Formula  Symmetry  experiment  Theory  Calculated band gap [eV]
SnBO3  No. 148  -  r²SCAN  3.21
RbCuCl2  R-3m  -  DD-r2SCANH with spin-orbit coupling  7.46
NaAlSi3  P3m1  -  r2SCAN+rVV10  0.00
InAlS3  No. 186  -  HSE06  2.67
HgU2O7  C2/m  -  HSE06  3.01
ZnBeS2  No. 26  -  r²SCAN  3.70
BaAu  No. 62  -  PBE  0.00
Na3AuS2  R-3c  -  HSE06  3.45
zinc-blende ZnSe  -  band gap 2.69 eV  r2SCAN+rVV10  1.88
Sr2TaSbO6  R3  -  HSE06  4.02
CuBe2AlTe4  No. 111  -  HSE06  1.99
CeThAsTe2  No. 63  -  r²SCAN  0.12